Computed values

DFT (r2SCAN) run on ZrPd6Te (space group P4/mmm) finished: wavelength (dip in reflectance) = 720 nm, reflectance (dip in reflectance) = 46 %
DFT (r2SCAN) run on BaPdO2 (space group P4/mmm) finished: wavelength (dip in reflectance) = 620 nm, reflectance (dip in reflectance) = 12 %
DFT (r2SCAN) run on LaScPd2Si2 (space group P-3m1) finished: wavelength (dip in reflectance) = 600 nm, reflectance (dip in reflectance) = 40 %
DFT (r2SCAN) run on barium palladium silicide (BaPd4Si12) (space group Im-3) finished: wavelength (dip in reflectance) = 670 nm, reflectance (dip in reflectance) = 52 %
DFT (r2SCAN) run on In6Ga8Sn (space group R-3) finished: wavelength (dip in reflectance) = 410 nm, reflectance (dip in reflectance) = 71 %
DFT (r2SCAN) run on lanthanum palladium silicide (La3Pd20Si6) (space group Fm-3m) finished: wavelength (dip in reflectance) = 460 nm, reflectance (dip in reflectance) = 41 %
DFT (r2SCAN) run on La2Pd5Ga (space group I4mm) finished: wavelength (dip in reflectance) = 400 nm, reflectance (dip in reflectance) = 40 %
DFT (r2SCAN) run on holmium manganese germanide (HoMnGe) (space group Pnma) finished: wavelength (dip in reflectance) = 610 nm, reflectance (dip in reflectance) = 42 %
r²SCAN+rVV10 run on SrLa4P5 (space group Immm) finished: wavelength (dip in reflectance) = 440 nm, reflectance (dip in reflectance) = 26 %
r²SCAN+rVV10 run on lanthanum bismuth selenide (La4BiSe3) (space group I4/mmm) finished: wavelength (dip in reflectance) = 720 nm, reflectance (dip in reflectance) = 13 %
DFT (r2SCAN) run on Ti2V2Zn intermetallic (space group I4/mmm) finished: wavelength (dip in reflectance) = 420 nm, reflectance (dip in reflectance) = 51 %
DFT (r2SCAN) run on SrCa2Zn2Ga2 (space group R-3m) finished: wavelength (dip in reflectance) = 420 nm, reflectance (dip in reflectance) = 45 %
DFT (r2SCAN) run on BaCu2SbAs (space group P4/nmm) finished: wavelength (dip in reflectance) = 620 nm, reflectance (dip in reflectance) = 28 %
DFT (r2SCAN) run on yttrium zinc silicide (Y3Zn4Si4) (space group Immm) finished: wavelength (dip in reflectance) = 480 nm, reflectance (dip in reflectance) = 47 %
DFT (r2SCAN) run on Y2ZnGa intermetallic (space group P4/mmm) finished: wavelength (dip in reflectance) = 500 nm, reflectance (dip in reflectance) = 53 %
DFT (r2SCAN) run on TiNb5Rh6 intermetallic (space group Immm) finished: wavelength (dip in reflectance) = 470 nm, reflectance (dip in reflectance) = 53 %
DFT (r2SCAN) run on yttrium zirconium niobium nitride (Y3Zr2NbN6) (space group C2/m) finished: wavelength (dip in reflectance) = 400 nm, reflectance (dip in reflectance) = 13 %
DFT (r2SCAN) run on AgZn5Al4 intermetallic (space group C2/m) finished: wavelength (dip in reflectance) = 470 nm, reflectance (dip in reflectance) = 77 %
DFT (r2SCAN) run on Hg3Tl intermetallic (space group Pm-3m) finished: wavelength (dip in reflectance) = 610 nm, reflectance (dip in reflectance) = 38 %
DFT (r2SCAN) run on iridium indium boride (Ir2InB2) (space group I4/mmm) finished: wavelength (dip in reflectance) = 690 nm, reflectance (dip in reflectance) = 42 %
DFT (r2SCAN) run on SrMg2Au4Al (space group R-3m) finished: wavelength (dip in reflectance) = 650 nm, reflectance (dip in reflectance) = 63 %
DFT (r2SCAN) run on YMgPtAu (space group F-43m) finished: wavelength (dip in reflectance) = 410 nm, reflectance (dip in reflectance) = 31 %
DFT (r2SCAN) run on titanium rhodium phosphide (TiRh5P) (space group P4/mmm) finished: wavelength (dip in reflectance) = 600 nm, reflectance (dip in reflectance) = 53 %
DFT (r2SCAN) run on lanthanum germanide (LaGe2) (space group Cmmm) finished: wavelength (dip in reflectance) = 610 nm, reflectance (dip in reflectance) = 47 %